Simulation summary

AlH3(N(CH3)3) adsorption on Al/Co-terminated CoAl(110); detailed balance with unit sticking on optB88-vdW//rev-vdW-DF2 (remark: the same calculation in rev-vdW-DF2 missed its lab check on binding energies); log10 of the desorption rate constant in s⁻¹ (200 °C) -17.3; log10 of the desorption rate constant in s⁻¹ (300 °C) -11.3; log10 of the desorption rate constant in s⁻¹ (400 °C) -7.2
SiF3N(CH3)2 adsorbed on Si-terminated C54-TiSi2(111); detailed balance with unit sticking on optB88-vdW//rev-vdW-DF2 (remark: the same calculation in rev-vdW-DF2 missed its lab check on binding energies); log10 of the desorption rate constant in s⁻¹ (200 °C) 11.0; log10 of the desorption rate constant in s⁻¹ (300 °C) 11.9; log10 of the desorption rate constant in s⁻¹ (400 °C) 12.6
Al(hfac)(CH3)2 adsorbed on Al-terminated θ-CuAl2(001), hfac: hexafluoroacetylacetonate; detailed balance with unit sticking on optB88-vdW//rev-vdW-DF2 (remark: the same calculation in rev-vdW-DF2 missed its lab check on binding energies); log10 of the desorption rate constant in s⁻¹ (200 °C) -8.8; log10 of the desorption rate constant in s⁻¹ (300 °C) -3.8; log10 of the desorption rate constant in s⁻¹ (400 °C) -0.2
Rh(CH2CHCHCH2)Cp adsorbed on Rh(211); detailed balance with unit sticking on RPBE//rev-vdW-DF2 (remark: the same calculation in rev-vdW-DF2 missed its lab check on binding energies); log10 of the desorption rate constant in s⁻¹ (200 °C) 3.9; log10 of the desorption rate constant in s⁻¹ (300 °C) 6.3; log10 of the desorption rate constant in s⁻¹ (400 °C) 7.9